Calculated properties

We ran scalar-relativistic ωB97M-V on the B–Y pair (neutral atoms, isolated) (energies in the center-of-mass system, classical scattering by the repulsive branch of the lowest state identified) (remark: not checked against measurements) and found that its momentum-transfer cross section (at 100 eV) is 2.42 Å², its momentum-transfer cross section (at 300 eV) is 1.35 Å², its momentum-transfer cross section (at 1000 eV) is 0.597 Å² and its momentum-transfer cross section (at 3000 eV) is 0.247 Å².
When D024 Pt3Zr (P6_3/mmc) (r2SCAN-optimized geometry) is calculated with hybrid DFT (HSE06), the product ρλ of resistivity and mean free path (constant mean free path, along a) is 84.4 ×10⁻¹⁶ Ω m², the product ρλ of resistivity and mean free path (constant mean free path, along c) is 41.9 ×10⁻¹⁶ Ω m² and the product ρλ of resistivity and mean free path (constant mean free path, from the conductivity's mean over directions) is 63.0 ×10⁻¹⁶ Ω m².
We ran DFT-PBEsol on the band of the antisymmetric N-H stretch of weakly hydrogen-bonded NH2 bonded to Si (3 modes per cell) at the reacting site before the step N-H* + HfCp(NMe2)3 → N-Hf(C5H5)(NMe2)2* + HNMe2 on β-Si3N4(0001) with 6.0 NH2 and 6.0 NH per nm² (1.5 nm² cell) (remark: not checked against measurements) and found that its infrared intensity (per cell, field normal to the surface) is 23 km/mol.
When AlH3Cl(ads) → AlH3(ads) + Cl(ads) on CoAl(110) with mixed Al/Co termination is calculated with harmonic transition-state theory on optB88-vdW//rev-vdW-DF2 (remark: the same calculation in rev-vdW-DF2 missed its lab check on barriers), the log10 of the forward rate constant in s⁻¹ (200 °C) is 11.3, the log10 of the forward rate constant in s⁻¹ (300 °C) is 11.5, the log10 of the forward rate constant in s⁻¹ (400 °C) is 11.7 and the log10 of the backward rate constant in s⁻¹ (300 °C, per site at unit coverages) is 10.5.
We ran scalar-relativistic r²SCAN on an isolated pair of neutral Kr and I atoms (lowest electronic state found, relative to the separate atoms) (remark: not checked against measurements) and found that its interaction energy (3.5 Å apart) is -0.028 eV.
When a free-standing (100) slab, 1.37 nm thick, of ZrN (Fm-3m) (6 ML thick) is calculated with DFT (r2SCAN), the density of states at the Fermi level is 0.266 states/(eV atom).
We ran RPBE//PBE0-D3(BJ) on the gas-phase reaction CHCCHCCF2 → CHCCHCCF + F (remark: not checked against measurements) and found that its reaction enthalpy at 298 K is 438.4 kJ/mol.
We ran DFT-PBEsol on Fe (Im-3m) and found that its cohesive energy is 5.66 eV/atom. In experiments on it, the cohesive energy is 418 kJ/mol (atomisation enthalpy).